Ti2NbAl2 (C2/m); DFT (r2SCAN); ΔH_f: -0.4 eV per atom
monoclinic BiGeSe4 (#14); r2SCAN+rVV10; ΔH_f: -0.3 eV per atom
Sr2ReO4 (I4/m); hybrid DFT (HSE06); ΔH_f: -2.4 eV per atom
monoclinic FeO5RuSc (#14); r2SCAN+U; ΔH_f: -2.2 eV per atom
monoclinic BiPTa7 (#12); r2SCAN+rVV10; ΔH_f: -0.3 eV per atom
tetragonal Fe6MoTi2 (#141); DFT (r2SCAN); ΔH_f: -0.1 eV per atom
trigonal GdO (#164); DFT (r2SCAN); ΔH_f: -3.0 eV per atom
orthorhombic GaLaMg2O5 (#63); DFT (r2SCAN); ΔH_f: -2.9 eV per atom
rhombohedral CrNbRuSe6 (#160); r2SCAN+rVV10; ΔH_f: -0.7 eV per atom
orthorhombic CuSiZr2 (#62); DFT (r2SCAN); ΔH_f: -0.6 eV per atom
triclinic S5V2Zr (#2); r2SCAN+rVV10; ΔH_f: -1.4 eV per atom
LaMn3AlN4 (P42/m); DFT (r2SCAN); ΔH_f: -1.0 eV per atom
orthorhombic Ge5Mn3Zn2 (#65); DFT (r2SCAN); ΔH_f: -0.1 eV per atom
monoclinic AlSe3Ti (#12); r2SCAN+rVV10; ΔH_f: -1.1 eV per atom
tetragonal S2V (#119); r2SCAN+rVV10; ΔH_f: -1.0 eV per atom
triclinic As4Ge3MgNi (#1), NSP calculation; r2SCAN+rVV10; ΔH_f: -0.1 eV per atom
orthorhombic P4Sr5Zn (#59), NSP calculation; DFT (r2SCAN); ΔH_f: -1.1 eV per atom
rhombohedral BrSb2Se (#166); r2SCAN+D4; ΔH_f: -0.3 eV per atom
tetragonal FeIr (#141); DFT (r2SCAN); ΔH_f: -0.1 eV per atom
cubic InTa3 (#223); DFT (r2SCAN); ΔH_f: 0.1 eV per atom
hexagonal AsCCr2 (#194); DFT (PBEsol); ΔH_f: -0.1 eV per atom
rhombohedral Ni3Te5Ti (#166); r2SCAN+rVV10; ΔH_f: -0.4 eV per atom
triclinic GeOS4V3 (#2); r2SCAN+rVV10; ΔH_f: -1.2 eV per atom
monoclinic Ca2Ni9O13 (#8); DFT (r2SCAN); ΔH_f: -1.5 eV per atom